Simulation summary

Calculations on ScMgCuAu [F-43m] with r2SCAN yield a spectral reflectance R(λ) at 450 nm of 38 %, a spectral reflectance R(λ) at 550 nm of 44 %, a spectral reflectance R(λ) at 633 nm of 63 % and a spectral reflectance R(λ) at 650 nm of 68 %.